{"compound": "Ni substituting for one Pd atom in the first layer of the Pd(100) surface", "method": "RPBE on rescaled rev-vdW-DF2 geometries", "remark": "the same calculation in rev-vdW-DF2 missed its lab check on pure metals; magnetic, but relaxed without spin", "substitutional defect formation energy E_f (μ_Ni from ferromagnetic bulk Ni, μ_Pd from bulk Pd) [eV]": 0.35}
{"compound": "clean ruthenium (0001) surface", "system": "ordered monolayer of the phosphonic acid C4H11O3P (R-PO(OH)2 → RPO3* + H2, R = butyl), coverage 3.17 molecules nm⁻², 1 per surface cell", "method": "BEEF-vdW on rev-vdW-DF2 geometries", "remark": "this kind of calculation missed its lab check; such changes were mostly too negative", "coating-induced work function change [eV]": -0.69}
{"compound": "t-phase HfO2 (P42/nmc) with 18.8% Fe (cation-site basis) and 4.69% compensating O vacancies (O-site basis)", "system": "unstressed, disorder represented by a single Hf26Fe6O61 quasirandom cell", "method": "r2SCAN+rVV10", "remark": "the tetragonal cell is distorted, and is tetragonal only on average", "volume/cation [Å3]": 32.45, "total magnetic moment of the cell (spin only, ferromagnetic initialization) [Bohr magnetons]": 30}
{"compound": "In-Ga-O in the amorphous phase (In:Ga at. ratio 1:1)", "system": "O atom (bonded to 2 In and 1 Ga at 1.95 to 2.16 Å), sample 4, generated by quenching, no defect introduced", "method": "r2SCAN with semicore states", "remark": "such values missed their lab check; a learned potential made the glass", "¹⁷O NMR quadrupolar coupling parameter C_Q [MHz]": 4.79}
{"compound": "the reaction CH2CHCHO* → CH2CHCO* + H* on Rh(111)", "method": "optB88-vdW//rev-vdW-DF2", "remark": "not checked against measurements", "reaction energy relative to isolated adsorbed species, without coadsorbate interactions [eV]": -0.17}
{"compound": "aqueous SiH(NH2)2-NHSiH3", "system": "before any attack on the bond shown by the dash", "method": "B3LYP-D4/C-PCM", "Si-N bond distance (bond to the leaving group) [angstrom]": 1.731}
{"compound": "ZrO2:Al (Pca2₁, 6.25% cation-site substitution, 1.56% of O sites vacant for charge balance)", "system": "(001) epitaxial film, biaxial strain of +2%, alloy modelled by one Zr30Al2O63 SQS, spatially uniform switching by oxygen transit through the metal planes, via Pbcm", "method": "r2SCAN+rVV10", "remark": "the polar phase is strongly distorted", "V/N_cation at the transition state [Å3]": 33.77, "calculated band gap (at the transition state) [eV]": 3.50}
{"compound": "reaction SiH2(SiH3)-SiH3 + F⁻ (Si-Si cleavage, aqueous, Si cluster model)", "system": "1 further explicit water, etchant at 1 mol/L, associative path", "method": "ωB97M-V/SMD//B3LYP-D4", "remark": "this method missed its lab check; no saddle was found, so a constrained structure stands in for it; with so few waters the separated reactants lie too high, so the etchant seems too reactive", "ΔG(isolated reactants → TS3) at 25 °C with the Si-O bond forming in TS3 [kJ/mol]": 57.0}
{"compound": "(001)-(2×1) surface of Si with a Ge surface layer one atom thick, clean away from the reaction site", "system": "reaction SiCl2* → SiCl* + Cl* (decomposition of an adsorbed fragment; the group's Cl moves to a surface Ge atom that is two bonds from its site) bridging the two atoms of one dimer (Ge and Ge), 2.36 nm² simulation cell", "method": "r2SCAN+rVV10", "TS distance between the Cl and Ge atoms that become bonded [angstrom]": 2.34, "transition-state interatomic distance of the Si–Cl bond broken in the reaction [angstrom]": 2.78, "lower bound on the imaginary mode frequency at the first-order saddle point [cm-1]": 101}
{"compound": "the gas-phase reaction SnH2Br2 → SnH2Br + Br", "method": "CCSD(T)//PBE0-D3(BJ)", "DH_298 (bond dissociation enthalpy) [kJ/mol]": 323.8}
{"compound": "4H-carborundum", "system": "Ti incorporated on the C sublattice, site 2b, first coordination shell 4 × Si, average site–Si distance 1.88 Å", "method": "G0W0@r2SCAN + r2SCAN relaxation energies", "remark": "less sure for a partly filled d or f shell; the host's gap may be too narrow; not converged with the cell's size; not checked against measurements", "double donor level (2+/+) above E_v [eV]": 1.76}
{"compound": "low-density amorphous structure of InGaZnO4 at 5.53 grams per cubic centimetre", "system": "O atom (bonded to 1 Ga and 2 Zn at 1.82 to 1.91 Å), sample 2, generated by quenching, no defect introduced", "method": "LAK on r2SCAN geometries", "remark": "such values missed their lab check; a learned potential made the glass", "¹⁷O NMR quadrupolar coupling parameter C_Q [MHz]": 4.97}
{"compound": "Lu5Sn3", "space_group": "P63/mcm", "system": "crystal structure from r2SCAN", "method": "r2SCAN + spin-orbit coupling + Boltzmann transport with a constant mean free path", "remark": "not checked against measurements", "Δρ_⊥/ρ_0 (orbital, averaged over three axes, Bλ = 100 T·nm) [%]": 3.0, "Δρ_⊥/ρ_0 (orbital, averaged over three axes, Bλ = 1000 T·nm) [%]": 63, "three-axis-averaged longitudinal orbital magnetoresistance at Bλ = 100 T·nm [%]": 1.3, "three-axis-averaged longitudinal orbital magnetoresistance at Bλ = 1000 T·nm [%]": 21}
{"compound": "gas-phase ion-pair formation e⁻ + Si(CH2SiMe3)Cl3 → Si(CH2SiMe3)Cl2⁺ + Cl⁻ + e⁻", "method": "B2GP-PLYP-D3(BJ)//ωB97X-D3(BJ)", "remark": "not checked against measurements", "minimum energy thermochemically required for the reaction at 0 K [eV]": 7.88}
{"compound": "amorphous phase of In-Ga-Zn-O with 1:2:1 cation stoichiometry", "system": "Zn atom (neighbours O at 1.92, 2.01, 2.05 and 2.14 Å; nearest metal Ga at 2.82 Å; 1.84 Å from the defect) at an O vacancy (charge +1; the missing O was bonded to 1 In and 2 Zn; nearest metals Zn at 1.8 Å, In at 1.8 Å, Zn at 1.9 Å, Ga at 3.5 Å and Ga at 3.7 Å)", "method": "r²SCAN", "remark": "a learned potential made the glass; this form is never the stable one in HSE06", "integrated s spin density within the atom's PAW sphere [electrons]": 0.012, "p-orbital spin population in the atom's PAW sphere [electrons]": 0.011, "d component of the site-projected spin magnetisation (PAW sphere) [electrons]": 0.011}
{"compound": "a-Al2O3 with an OH site density of 7.2 sites/nm²", "system": "full inhibitor layer of HCOOH (bound by HCOOH + OH* → CHO2* + H2O), 1.11 nm² supercell, coverage of 4.5 molecules/nm²", "method": "r2SCAN+rVV10", "remark": "one patch of a glass that a learned potential made; sensitive to the site; the slab has a lower form", "widest pinhole diameter upon removal of the most weakly adsorbed molecule [angstrom]": 4.7, "vdW surface coverage fraction": 0.60, "largest opening diameter [angstrom]": 4.2, "average height of each molecule's highest atom above the surface [angstrom]": 1.5}
{"compound": "amorphous SiO2 surface bearing 4.1 OH groups per nm²", "system": "reaction O-H* + SiHCl3 → O-SiHCl2* + HCl (first ligand exchange), 1.45 nm² simulation cell", "method": "r2SCAN+rVV10", "remark": "one patch of a glass that a learned potential made", "product-state bond length of the newly formed Si–O bond [angstrom]": 1.64, "product-state bond length of the newly formed H–O bond [angstrom]": 0.97}
{"compound": "wurtzite-type Al0.75Sc0.25N with yttrium substituted on 8.33% of the cation sites", "system": "(0001)-oriented film at +2% biaxial strain, single Al32Sc12Y4N48 special quasirandom structure, lowest unconstrained polarization-switching path found for 48 formula units", "method": "r2SCAN+rVV10", "remark": "not checked against measurements", "switching barrier E_b [meV per formula unit]": 53.5}
{"compound": "amorphous Ru50Ta50 with one added In atom", "system": "initially placed in the largest voids and relaxed, averaged over sites", "method": "r²SCAN", "remark": "this method missed its lab check; a learned potential made the glass; some hops don't start from their lowest state; single hops understate the barrier to diffusion", "migration barrier of the lowest-energy single hop, relative to its starting site [eV]": 1.68}
{"compound": "amorphous In-Ga-Zn oxide (In:Ga:Zn = 4:1:1)", "system": "O atom (bonded to 2 In and 1 Ga at 1.83 to 2.16 Å), defect-free, quenched sample 3", "method": "LAK on r2SCAN geometries", "remark": "such values missed their lab check; a learned potential made the glass", "¹⁷O NMR quadrupolar coupling parameter C_Q [MHz]": 4.07}
{"compound": "MgCl2(10-14)", "system": "reaction Mg* + 2 Cl* + PEt3(g) → Mg vacancy + MgCl2(PEt3)(g) at a top Mg atom (originally bonded to 5 Cl), in-plane supercell area: 1.56 nm2", "method": "RPBE//r2SCAN+rVV10", "remark": "not checked against measurements", "net reaction energy per atom removed [eV]": 1.04}
{"compound": "CH3NH2 on Al-terminated Al3Ta(110)", "method": "rev-vdW-DF2", "ZPE change on adsorption [eV]": 0.08, "net atoms-in-molecules (AIM) charge of the adsorbate [e]": -0.08, "ΔΦ (after minus before adsorption) at one adsorbate per 1.4 nm² [eV]": -0.71, "highest-frequency harmonic mode of the adsorbate [cm-1]": 3375}
{"compound": "amorphous Si3N4 surface with 4.3 NH2 nm⁻² and 4.3 NH nm⁻²", "system": "Mo(CO)6 adsorbed on a full inhibitor layer of 2,2,6,6-tetramethyl-3,5-heptanedione (enol) (bound by Hthd + NH2* → C11H19O2* + NH3; 1.7 per nm²), 1.16 nm² periodic slab model", "method": "transition-state theory on optB88-vdW//r2SCAN+rVV10", "remark": "not checked against measurements; one patch of a glass that a learned potential made; the slab has a lower form; with estimated vibrations", "base-10 logarithm of the rate constant for desorption of the intact molecule in s⁻¹ at 150 °C": 10.7, "base-10 logarithm of the rate constant for desorption of the intact molecule in s⁻¹ at 250 °C": 11.8, "base-10 logarithm of the rate constant for desorption of the intact molecule in s⁻¹ at 350 °C": 12.5}
{"compound": "the aqueous reaction H2O + Ga(OH)2(OGaF(OH)(H2O))(H2O) → GaF(OH)2(H2O) + Ga(OH)3(H2O)", "system": "undissociated molecules at 1 mol/L in pure water, no explicit solvent", "method": "ωB97M-V/SMD//B3LYP-D4", "remark": "checked against only a few measurements", "ΔG_rxn at 25 °C [kJ/mol]": 33.9, "electronic energy of reaction [kJ/mol]": 61.0}
{"compound": "Fe_Hf point defect in suspended monolayer 1T-HfS2", "method": "r2SCAN+rVV10", "remark": "such values missed their lab check", "double acceptor level (-/2-) above E_v [eV]": 1.76, "double acceptor level (-/2-) below E_c [eV]": -0.14, "ε(-1/-2) vs. vacuum [eV]": -4.94}
{"compound": "free pair of neutral rubidium and platinum atoms", "system": "most stable electronic state found within the spin-unrestricted approach", "method": "scalar-relativistic r2SCAN", "net number of unpaired spins at a separation of 0.35 Å": 5, "net number of unpaired spins at a separation of 0.4 Å": 3, "net number of unpaired spins at a separation of 0.45 Å": 1, "net number of unpaired spins at a separation of 0.5 Å": 1, "net number of unpaired spins at a separation of 0.6 Å": 1, "net number of unpaired spins at a separation of 0.7 Å": 1}
{"compound": "AlCl3 adsorbed on diamond(100)-(2×1), with one H on each dimer atom", "system": "coverage 0.99 per nm², intact", "method": "RPA+rSE@PBEsol//r2SCAN+rVV10", "remark": "not checked against measurements; counts from the monomer, though the vapour can be largely dimers", "adsorption energy, negative when adsorption is favourable [eV]": -0.43}
{"compound": "a shorted capacitor of polar (Pca21) ZrO2 (111) between Ti(0001) electrodes", "system": "6 cation planes thick, hcp Ti strained to fit the film, single domain, polarization counted from cubic fluorite", "method": "PBEsol on r2SCAN+rVV10 geometries", "remark": "the same calculation in HSE06 missed its lab check; the electrode is strained by up to 7.4%; an electrode reconstructed; an interface reacted", "φ_Bn at the interface where P points from the electrode into the film [eV]": 0.75, "electron Schottky barrier height with polarization pointing toward the interface [eV]": 0.83, "depth of the valence-band maximum below the electrode Fermi level (P away from the interface) [eV]": 3.05, "φ_Bp at the interface where P points from the film into the electrode [eV]": 2.98}
{"compound": "gaseous InH2(hmds)", "system": "name: (bis(trimethylsilyl)amido)dihydridoindium", "method": "ωB97X-D3(BJ)", "charge on the In atom from Hirshfeld population analysis (HPA) [e]": 0.52, "Hirshfeld charge on each terminal H atom bonded to the central In [e]": -0.14, "Hirshfeld charge on the bis(trimethylsilyl)amido ligand [e]": -0.24}
{"compound": "the reactant complex of the gas-phase reaction Si(CH3)2(N(CH3)2)2 + Si(OH)(NH2)3 → Si(CH3)2(N(CH3)2)(OSi(NH2)3) + HN(CH3)2", "system": "singlet; second reactant: a molecular model of a silanol on nitride; surface modeled: silicon nitride", "method": "ωB97X-D3(BJ)", "H-N bond distance (bond that forms during the reaction) [angstrom]": 1.84, "Mayer bond order of the H–N bond formed in the reaction": 0.09}
{"compound": "gas-phase reaction GeMe(OMe)3 → Ge(OMe)3 + Me", "method": "a collision-limit estimate on r2SCAN-D4//PBE0-D3(BJ)", "remark": "not checked against measurements", "log10 of the upper-bound first-order rate constant (s⁻¹) in the high-pressure limit at 200 °C": -15.4, "log10 of the upper-bound first-order rate constant (s⁻¹) in the high-pressure limit at 300 °C": -9.6, "log10 of the upper-bound first-order rate constant (s⁻¹) in the high-pressure limit at 400 °C": -5.5}
{"compound": "gaseous MoCl", "system": "name: molybdenum monochloride", "method": "CCSD(T)//ωB97X-D3(BJ)", "remark": "not checked against measurements; a ground state's spin is unsure", "EA (adiabatic) [eV]": 1.23, "VDE (anion) [eV]": 1.42}